Simulation summary

formula, symmetry, method, remark, result
CdIn2SnAs4(102) slab, I-42m, RPBE, relaxed again to a volume 12% larger than its try's, hydrogen adsorption energy calculated with the RPBE functional 0.00 eV
Bi2InTe3, P-3m1, r2SCAN+rVV10, -, volume 32.7 Å³ per atom
SrCu2GeSe4, I222, r2SCAN+rVV10, -, elongation of the equilibrium crystal shape 1.39; flatness of the Wulff polyhedron 1.21; area fraction of the dominant facet family in the Wulff shape 27 %; area-weighted mean surface energy from the Wulff construction 0.49 J/m^2; formation energy of a 5 nm nanoparticle -0.666 eV atom⁻¹; ECS sphericity 0.92
MnH4P2O6(40-1) slab, C2/c, r2SCAN+U+rVV10, -, surface energy σ 0.20 J/m^2
TmNi2Ge2, I4/mmm, r2SCAN, -, E_form -0.70 eV atom⁻¹
Hf3Cd2N2(0001) slab, R-3m, r2SCAN, -, surface energy σ 0.74 J/m^2
Ni5Mo7O26, P2, r2SCAN+U+rVV10, -, calculated smallest valence-to-conduction band separation at the same k-point 2.05 eV
PbGe2O6, P-31m, r2SCAN+rVV10, -, mass density 7.73 g/cm³; decomposition energy (negative if stable) 5 meV atom⁻¹; cohesive energy 4.76 eV atom⁻¹
CrHf2N4, Pbam, r2SCAN, -, E_form -1.34 eV atom⁻¹
KAg3Zn2Cl8, Pmn21, r2SCAN, -, mass density 3.50 g/cm³; decomposition energy (negative if stable) 6 meV atom⁻¹; cohesive energy 2.80 eV atom⁻¹
RbNb3Mo2O14, P-3m1, HSE06, -, E_form -2.40 eV atom⁻¹
Zn2SbI, I-42d, r2SCAN+rVV10, -, bulk modulus B_0 35 GPa